DFT (PBE) run on Nb2SrPbO6 (P4/mmm) finished: DOS within ~0.2 eV of E_F = 0.323 states/eV per atom
DFT (PBE) run on SnGe2Te3 (P-3m1), (0001) biaxial strain, ε = +1% finished: volume = 29.3 Å³/atom
rev-vdW-DF2 run on NiPSe3 (R3), (0001) biaxial strain, ε = -1.5% finished: maximum atom-resolved spin moment = 0.887 μ_B, E_strained − E_unstrained = 4.478 meV/atom, mean biaxial stress (tension positive) = -2.283 GPa
DFT (PBE) run on Ga2InAlO6 (Cm) finished: volume = 11.7 Å³/atom